DFT results

Formula  Symmetry  System  Theory  Remark  Result  observed
MoPt3Al2  P4/mmm  -  PET-OMat-S (machine-learned potential)  -  compression modulus 206 GPa  -
YBiS2Se  P2/m  -  LDA (VWN)  doubtful  hole effective mass mh* harmonically averaged over directions 0.449 mₑ  -
Ba2ZrTiO6  Fm-3m  +0.75% uniaxial strain along [111]  TM  -  E(ε) − E(0) 0.544 meV/atom; longitudinal stress in uniaxial tension (+) or compression (−) 1.888 GPa  -
YScSn  P4/nmm  -  MACE-MPA-0 (machine-learned potential)  -  enthalpy of formation -0.65 eV per atom  -
Cu3Sn  I4/mmm  on the lattice of Cu3Ge  HSE06 hybrid DFT  -  average DOS within approximately ±0.2 eV of the Fermi level 0.161 states/eV per atom; Fermi velocity averaged over the Fermi surface 12.65 10⁵ m/s  -
RbLi2VO4  I-42m  -  r2SCAN meta-GGA  -  lowest Γ-point phonon frequency excluding acoustic modes (imaginary reported as negative) 100.1 cm-1; relative permittivity εr (electronic contribution, averaged over directions) 3.047; long-wavelength refractive index n∞ averaged over polarisation directions 1.746; signed birefringence (nε − nω) 0.039  -
Zn4STe3  R3m  -  DFT (PBEsol)  without LO-TO splitting  ω_max(Γ) 303 cm-1  -
stibnite (Sb2S3)  -  biaxially strained by +1.5% in the (001) plane  HSE06+D3(BJ)  -  calculated VBM–CBM gap 1.81 eV  unstrained Sb2S3 (Pnma): band gap 1.62 eV
VPt5  P4/mmm  -  MACE-MPA-0 (machine-learned potential)  -  average volume per atom 15.3 Å3/atom  -
SnGe2Te3  Cm  -  DFT (PBEsol)  -  lowest Γ-point phonon frequency excluding acoustic modes (imaginary reported as negative) 44.04 cm-1  -
CoCuAl2  Fm-3m  on the lattice of IrCuAl2  SCAN  -  average DOS within approximately ±0.2 eV of the Fermi level 0.503 states/eV per atom; Fermi velocity averaged over the Fermi surface 3.987 10⁵ m/s; DOS spin polarization near EF -63.98 %; highest spin magnetic moment among all atomic sites 1.248 Bohr magnetons  -
MnCuZn6  P4/mmm  -1% biaxial strain in the (001) plane  HSE06 hybrid DFT  -  calculated VBM–CBM gap 0.00 eV  -